Calculated properties

compound	symmetry	method	result
Ti4ZnAl5	#83	r²SCAN	V/N 15.8 Å³/atom
NaLaSiO4	#62	r²SCAN	electron occupation of the 5d subshell per lanthanum atom 1.1; centre of gravity of the occupied La 5d states with respect to the top of the valence band -2.65 eV; electron occupation of the 4f subshell per lanthanum atom 0.2; centre of gravity of the occupied La 4f states with respect to the top of the valence band -1.67 eV; electron occupation of the 3p subshell per silicon atom 0.9; centre of gravity of the occupied Si 3p states with respect to the top of the valence band -3.58 eV